At the rev-vdW-DF2 on r²SCAN+rVV10 geometries level, the reaction Hf-N + HF → Hf-F + H-N of one molecule with one Hf-N bond in vitreous Hf₂Si₂O₅N₂ (at one 2.21 Å bond picked for a low transition state, with the attacked Hf bonded to 3 O and 4 N, and the leaving N to 2 Si and 2 Hf at angles of 94°, 94° and 142° to the bond) (remark: the same calculation in r2SCAN+rVV10 missed its lab check on reaction energies; a learned potential made the glass; other bonds change too; the search is unsure in glasses with a metal; the molecule splits at another bond first; the attacked bond doesn't fully break) shows an energy of reaction from the separated gas molecule and glass, negative when energetically favored of -1.16 eV.
At the DFT (r2SCAN) level, an O atom (bonded to 2 Ga and 1 Zn; 2.61 Å from the defect) at interstitial H (charge -1; as a hydroxyl; nearest metals Zn at 2.6 Å, In at 2.6 Å, In at 2.7 Å, Ga at 3.0 Å and Ga at 3.1 Å) in a-In–Ga–Zn–O with cation ratio In:Ga:Zn = 1:3:2 (remark: not checked against measurements; a learned potential made the glass; metals trap two of the electrons, and in HSE06 such forms are almost never as stable as charge +1; without the cell's charged background, about 0.2 eV higher per unit of positive charge; with the core hole its sign may differ) shows an O 1s BE shift (initial state only) vs. mean O BE of the defect-free film of -0.10 eV and a defect-induced initial-state shift in the O 1s binding energy of the same atom of 0.07 eV.
According to RPBE//rev-vdW-DF2, the reaction MoO2(NH3)Cl* → MoO2(HCl)(NH2)* on Mo/N-terminated β-Mo2N(001) (remark: this method puts whole depositions too far uphill; a bond is so stretched that an adsorbate may be little more than its pieces) has a ΔE of reaction with adsorbates at infinite separation of 1.35 eV.
At the transition-state theory on r²SCAN+rVV10 level, the reaction Ru(acac)2(CO)2 → C12H13O6Ru* + H* (by C-H scission; Ru(acac)2(CO)2 = bis(acetylacetonato)dicarbonylruthenium) on clean (110) surface of tungsten (1.48 nm² cell, gas at 10 Pa) (remark: this method missed its lab check on sticking probabilities; a lower path may exist; crowded by its periodic images; the adsorbed molecule has a nearly broken bond) shows an Arrhenius activation energy referenced to the adsorbed state at 250 °C of 1.59 eV, a log₁₀ of the Arrhenius prefactor for the surface reaction starting from the adsorbed state, in s⁻¹, at 250 °C of 13.5 and a log10 k_fwd (k_fwd in s⁻¹, adsorbed reactant) at 250 °C of -1.9.
According to HSE06-D3(BJ) on r²SCAN+rVV10 geometries, a parallel bilayer of WSe2 in AbA AbA stacking (at +1% biaxial strain, sites lettered from the bottom, anions in capitals) (remark: not checked against measurements; sensitive to the layer spacing, which this method didn't relax) has a total energy referenced to the AbA BcB-stacked structure of 143.33 meV per unit cell.
At the rev-vdW-DF2//r²SCAN+rVV10 level, the reaction O-H* + Hf(NEtMe)4 → O-Hf(NEtMe)3* + HNEtMe (first ligand exchange) on Ge(100)-2×1 covered by OH and H (one each per dimer), same-side OH arrangement along the dimer row (1.28 nm² cell) (remark: r2SCAN+rVV10 missed its lab check on barriers; no saddle was found; the barrier from the intact adsorbed state is unknown) shows an effective energy barrier including the desorption step (largest climb from any state to any later state) of 0.48 eV.
At the rev-vdW-DF2 level, CpH adsorbed on Si-terminated TiSi(210) (axes b < c < a) shows a shortest C-Ti distance (adsorbate C, surface Ti) of 2.33 Å, a shortest C-Si distance (adsorbate C, surface Si) of 1.98 Å and a largest C-C bond length inside the adsorbate of 1.55 Å.
According to DD-r²SCAN, a Si–Sn defect pair (Siᵢ–Sn(Si)) in diamond cubic Si (net spin 1 μB at charge +1 and 0 μB at charge 0, in a metastable form at charge +1) (remark: one charge is never the lowest (negative U); it has rearranged away from the named sites; the pair isn't bound at some charges) has a transition level ε(0/+1) measured from the VBM of 0.76 eV and a transition level ε(0/+1) measured down from the CBM of 0.38 eV.
At the hybrid DFT (HSE06) level, interstitial Cu in 2H-MoTe2 (P63/mmc) (with the pure elements as reservoirs) (remark: a lower state may be missing; not checked against measurements) shows a defect formation energy at mid-gap of 0.86 eV, a most stable charge state with the Fermi level at midgap of 1 e and an E_f(q = +1, E_F = E_VBM) of 0.25 eV.
At the hybrid DFT (HSE06) level, CuSe (Cmcm) (r2SCAN structure, axes a < b < c) shows an average Fermi velocity of 6.16 ×10⁵ m/s.
At the hybrid DFT (HSE06) level, C on O's site in monoclinic ZrO2 (P21/c) (charge +2, spin 1, on the O site with 3 Zr at a mean 2.09 Å, about C1 symmetry) (remark: this charge is never the stable one; the ground state is unsure) shows a spin population summed over all C atoms of 1.21 electrons, a spin population summed over all O atoms of 0.51 electrons and a spin population summed over all Zr atoms of 0.28 electrons.
According to ωB97M-V//PBE0-D3(BJ), gaseous MoEt4 has a ground-state 2S+1 of 3.
According to r²SCAN ΔSCF on r²SCAN+rVV10 geometries, an N atom (in C2H5N; bonded to 2 C, and to 2 Mo of the surface) of the adsorbed product of the step NMe2* → MeN=CH2* + H* (earlier: NMe2 is adsorbed alone) on pristine molybdenum (110) substrate (coverage 0.89 per nm²) (remark: not checked against measurements; the product may have lower forms) has a core-level N 1s binding-energy shift (relative to N bonded to H and 2 C in gaseous HNMe2, after adding the adsorbate-free surface's work function) of -1.85 eV, an initial-state part of the N 1s shift (relative to N bonded to H and 2 C in gaseous HNMe2, after adding the adsorbate-free surface's work function) of 2.08 eV and a final-state (screening) part of the N 1s shift (relative to N bonded to H and 2 C in gaseous HNMe2, after adding the adsorbate-free surface's work function) of -3.93 eV.
At the HISS level, V_O near the a-Al₂O₃/a-In₃GaZn₂O₈ interface (5.2 Å into the amorphous Al2O3 from interface 2, at a site bonded to 3 Al) (remark: one site in one model; one charge is only metastable; the defect moves or rebonds away from this site; a lower structure may be missing; the same calculation in HSE06 missed its lab check) shows a +2/+1 CTL referenced to the VBM of amorphous In₃GaZn₂O₈ of 6.06 eV and a +2/0 CTL referenced to the VBM of amorphous In₃GaZn₂O₈ of 4.72 eV.
According to HSE06 on r²SCAN+rVV10 geometries, Sr-doped polar orthorhombic HfO₂ (Pca2₁) with Sr on 3.12% of cation sites and charge-compensating vacancies on 1.56% of O sites (clamped to the polar phase's (111) plane at 0% biaxial strain, in its own lowest orientation, one quasi-random Hf31SrO63 cell) (remark: not checked against measurements) has a calculated band gap (counting any defect levels) of 5.29 eV.
At the hybrid DFT (HSE06) level, wurtzite ZnO with Li on 4.17% of the cation sites and Al on 4.17% of the cation sites (stress-free, one quasi-random Zn44Li2Al2O48 cell, single domain) (remark: the same calculation in r2SCAN+rVV10 missed its lab check) shows a piezoelectric coefficient d33 of 9.9 pm/V, a piezoelectric coefficient d31 of -4.7 pm/V, a piezoelectric coefficient d15 of -9.8 pm/V and a d33,f of a substrate-clamped film along the c axis of 5.43 pm/V.